First-principles data

## initially bare Si(100), with buckled dimers (p(2×2)), after adsorbing 6.8 F per nm², reaction HF(g) → F(surface) + 1/2 H2(g), 1.18 nm² cell
rev-vdW-DF2//r2SCAN+rVV10 results
remark: r2SCAN+rVV10 missed its lab check on metals
average reaction energy from zero to this coverage: -1.88 eV

## initially bare amorphous HfO2, after replacing 0.8 O per nm² by 2 Cl each, reaction O(surface) + Cl2(g) → 2 Cl(surface) + 1/2 O2(g), 1.20 nm² cell
rev-vdW-DF2//r2SCAN+rVV10 results
remark: not checked against measurements; one patch of a glass that a learned potential made
average reaction energy from zero to this coverage: -1.80 eV

## Br-covered Cu(111) at a coverage of 6.1 Br atoms/nm², starting from the clean surface, reaction 1/2 Br2(g) → Br(surface), periodic surface cell, 0.66 nm² in area
RPBE//r2SCAN+rVV10 results
remark: r2SCAN+rVV10 missed its lab check
average reaction energy from zero to this coverage: -1.34 eV
mean reaction energy between 4.6 nm⁻² and this coverage: -1.33 eV

## β-Si₃N₄(0001) carrying NH₂ at 6.0 per nm² and NH at 6.0 per nm², with 4.0 NH₂ per nm² converted to F, reaction NH2(surface) + HF(g) → F(surface) + NH3(g), periodic surface cell, 1.50 nm² in area
r2SCAN+rVV10 results
remark: not checked against measurements
average reaction energy from zero to this coverage: -1.05 eV
mean reaction energy between 2.0 nm⁻² and this coverage: -1.02 eV